formula; space group; case; functional; result
monoclinic GeSiO4; No. 5; -3.6% (001) biaxial strain, out-of-plane dimension fixed; MACE-MPA-0 (machine-learned potential); "strain energy per atom 9.345 meV per atom; mean in-plane stress (negative in compression) -2.693 GPa"
CsAlSiO4; Pna21; +2.4% shear strain between [010] and [001]; MACE-MPA-0 (machine-learned potential); "strain energy per atom 1.473 meV per atom; tangential stress 1.149 GPa"
tetragonal Cu2MnGaSe4; No. 82; [001] axis strained by +1%, remaining dimensions unchanged; MACE-MPA-0 (machine-learned potential); "strain energy per atom 0.511 meV per atom; stress along the uniaxial loading direction (positive for tension) 0.713 GPa"
orthorhombic HfSnO4; No. 51; (100)-plane biaxial strain: -1.5%; PET-MAD-S 1.6 (machine-learned potential); "strain energy per atom 6.563 meV per atom; mean in-plane stress (negative in compression) -3.522 GPa"
monoclinic RuNiSi2; No. 4; +2% (001) biaxial strain, out-of-plane dimension fixed; PBEsol; "strain energy per atom 14.24 meV per atom; mean in-plane stress (negative in compression) 9.207 GPa"
monoclinic GaAlO3; No. 8; uniaxially strained by +0.8% along [001]; PET-OMat-S+D3(BJ) (machine-learned potential); "strain energy per atom 0.574 meV per atom; stress along the uniaxial loading direction (positive for tension) 2.144 GPa"
tsumoite (bismuth monotelluride); -; +2.4% (0001) biaxial strain, out-of-plane dimension fixed; LDA; "strain energy per atom 11.90 meV per atom; mean in-plane stress (negative in compression) 2.268 GPa"
orthorhombic SrHg2Si2; No. 44; (001)-plane biaxial strain: +1.2%; SevenNet-l3i5 (machine-learned potential); "strain energy per atom 1.413 meV per atom; mean in-plane stress (negative in compression) 0.783 GPa"
Sn5Si3; P1; -2.4% biaxial strain in the (001) plane; SevenNet-0 (machine-learned potential); "strain energy per atom 5.735 meV per atom; mean in-plane stress (negative in compression) -1.355 GPa"
tetragonal InGaAl2N4; No. 82; uniaxially strained by -2.4% along [100]; PET-MAD-S 1.6 (machine-learned potential); "strain energy per atom 3.502 meV per atom; stress along the uniaxial loading direction (positive for tension) -3.780 GPa"
monoclinic Co2PtNi; No. 12; (001)-plane biaxial strain: +3.6%; EAM (force field); "strain energy per atom 14.23 meV per atom; mean in-plane stress (negative in compression) 4.657 GPa"
cubic Fe4Co3Pd; No. 229; under +2.4% shear between [001] and [110]; MACE-MPA-0 (machine-learned potential); "strain energy per atom 3.071 meV per atom; tangential stress 3.333 GPa"